Calculated properties

TiNbO4(100) slab (#51), 5.8 Å thick film by r2SCAN+D3(BJ) => electron affinity (EA) 3.94 eV
Li2WO4-IV(001) slab (#15), 12.5 Å thick film by vdW-DF-C09 => electron affinity (EA) 3.26 eV
LiMgCl2Br(001) slab (#11), 9.0 Å thick film by r2SCAN+rVV10 => electron affinity (EA) 2.61 eV
GaAl3N2P2(11-20) slab (#156), 8.7 Å thick film by hybrid DFT (HSE06) => electron affinity (EA) 3.67 eV
La2NSeF(110) slab (#12), 7.6 Å thick film by DFT-PBEsol (remark: doubtful: the cells may differ in a second way, such as a distortion that only some of them made, so their differences needn't come from the stated change) => electron affinity (EA) 1.70 eV
Ba2CaTeO6(110) slab (#225), 5.9 Å thick film by DFT-PBEsol => electron affinity (EA) 2.76 eV
Ca2SiO4(001) slab (#15), 11.9 Å thick film by DFT (r2SCAN) => electron affinity (EA) 2.14 eV
FrNa2P(100) slab (#59), 5.0 Å thick film by DFT (r2SCAN) => electron affinity (EA) 1.86 eV
Cu3Nb2O8(010) slab (#2), 9.6 Å thick film by DFT-PBEsol (remark: not the ground state; doubtful) => electron affinity (EA) 3.39 eV
ordered Cs0.2Rb0.8I(11-20) slab (#166), 10.4 Å thick film by SG4 => electron affinity (EA) 1.61 eV
CuC4N2H4Cl2, neutral C-on-N antisite in a sheet, 26-atom cell by DFT (r2SCAN) => electron affinity (EA) 4.89 eV
BiAs3Se6(010) slab (#11), 7.7 Å thick film by DFT-PBEsol => electron affinity (EA) 4.62 eV
Rb2ReI6(111) slab (#225), 6.5 Å thick film by HSE12 (remark: not the ground state) => electron affinity (EA) 3.69 eV
ordered AlAs0.6Sb0.4(010) slab (#8), 4.2 Å thick film by HSEsol => electron affinity (EA) 3.55 eV
PbTi2O5(100) slab (#59), 7.4 Å thick film by DFT (r2SCAN) => electron affinity (EA) 2.92 eV
MgZn3Se3Te (P3m1), (11-20) surface, 10.3 Å film by HISS => electron affinity (EA) 3.28 eV
Mg2HfO4(100) slab (#12), 15.8 Å thick film by rev-vdW-DF2 => electron affinity (EA) 2.59 eV
Sc2Bi2Sb2Te9 (#8), 2D sheet, 2 ML by r2SCAN+D3(BJ) => electron affinity (EA) 4.19 eV
HfPtS3Se (Pm), sheet, 1 layer by HSE06+D3 (remark: doubtful) => electron affinity (EA) 4.96 eV
SrCoSeO6(11-20) slab (#149), 7.3 Å thick film by HISS (remark: doubtful: this k-mesh is coarse for a metal) => electron affinity (EA) 4.93 eV
BaPdO3(100) slab (#12), 19.5 Å thick film by r2SCAN+rVV10 => electron affinity (EA) 2.30 eV
SrIn2P2(11-20) slab (#166), 4.1 Å thick film by DFT-PBEsol => electron affinity (EA) 2.73 eV
K2CN2(100) slab (#12), 10.9 Å thick film by hybrid DFT (HSE06) => electron affinity (EA) 1.04 eV
AgSnSb (F-43m), (110) surface, 7.1 Å film by DFT (r2SCAN) => electron affinity (EA) 4.32 eV
AlAsSiS (#156), 2D sheet, 1 layer thick by r2SCAN+D3(BJ) (remark: doubtful) => electron affinity (EA) 3.91 eV
wurtzite CdO(11-20) slab, 7.2 Å thick film by PBEsol+D3 => electron affinity (EA) 5.21 eV
Y4N2STe2 (C2/m), (010) surface, 7.9 Å film by r2SCAN+D3(BJ) => electron affinity (EA) 2.78 eV
BaTiSe3(11-20) slab (#156), 6.8 Å thick film by MS2 => electron affinity (EA) 3.61 eV
YAuO2(11-20) slab (#166), 12.4 Å thick film by hybrid DFT (HSE06) => electron affinity (EA) 1.53 eV
BaZrN2, (100)-oriented film, thickness ≈ 10 Å by vdW-DF3-opt2 => electron affinity (EA) 1.94 eV
In4AlP4Sb(11-20) slab (#8), 4.2 Å thick film by DFT-PBEsol => electron affinity (EA) 3.71 eV
monoclinic Cu2SiS3(010) slab, 11.0 Å thick film by DFT-PBEsol => electron affinity (EA) 4.62 eV